Simulation summary

Ba2CuWO6 (I4/mmm) / r2SCAN+rVV10 / heat of formation -2.57 eV per atom
Al2SiO5 (P21) / r2SCAN0 / net magnetic moment μ 0.00 Bohr magnetons per atom
Li2Ni3O5 (C2/m) / r²SCAN / density 5.25 g/cm3 / atomisation energy per atom 4.61 eV per atom
Mn2FeF6 (Cmmm) / r2SCAN+U / density 4.01 g/cm3 / decomposition energy ΔEd (compound minus competing phases) 2 meV per atom
Li4Cr2TcO7 (P-1) / r2SCAN+rVV10 / heat of formation -2.25 eV per atom
KCo3Se6 (Cm) / r²SCAN / atomic volume 24.4 Å³/atom
BaAgSi (P63/mmc) / r²SCAN / atomic volume 28.0 Å³/atom
monoclinic Y2O3 (C2/m) / DD-r2SCANH with spin-orbit coupling / calculated bandgap energy 6.70 eV [experimental value: Y2O3 (cubic, Ia-3): band gap = 5.6 eV]
GeIrS (P21/c) / PBE / heat of formation -0.46 eV per atom
SrMnCrO4 (P21/m) / r²SCAN / heat of formation -2.54 eV per atom
NaSnBi (P63mc) / HSE06 / calculated bandgap energy 0.00 eV
Zr3Os5Al (R-3m) / PBE / heat of formation -0.43 eV per atom
Rb2PbO3 (Cmc21) / r²SCAN / density 5.77 g/cm3 / decomposition energy ΔEd (compound minus competing phases) -43 meV per atom / atomisation energy per atom 3.49 eV per atom [experimental value: Rb2PbO3 (Pnma): density = 5.69 g/cm³ (directly measured, not X-ray density)]
Tc3Ru (P63/mmc) / r²SCAN / calculated bandgap energy 0.00 eV
K2LiLuSb2 (P-4m2) / r²SCAN / density 4.20 g/cm3 / decomposition energy ΔEd (compound minus competing phases) -40 meV per atom / atomisation energy per atom 2.99 eV per atom
CsSb4O6Cl (P6/mmm) / DD-r2SCANH with spin-orbit coupling / calculated bandgap energy 5.07 eV
Gd2Co2GeC (Immm) / r²SCAN (remark: the magnetic order is undecided) / net magnetic moment μ 0.00 Bohr magnetons per atom
BaCd2TlSb3 (Imm2) / r2SCAN+rVV10 / heat of formation -0.47 eV per atom
CsRbLiI3 (Cmcm) / r²SCAN / heat of formation -1.63 eV per atom
Cu2IO6 (C2/c) / r2SCAN+rVV10 / max. atomic moment 0.98 Bohr magnetons
Rb2PdSe6 (P-4) / HSE06 / calculated minimum direct band gap 1.43 eV
Hg2As3Br (C2/c) / a fit to the RPA's screening (on r2SCAN's bands) / range-separation parameter μ 1.21 Å⁻¹
CsCl-type ScRh / r²SCAN / net magnetic moment μ 0.00 Bohr magnetons per atom
BeMnO3 (R-3c) / PBE / heat of formation -1.97 eV per atom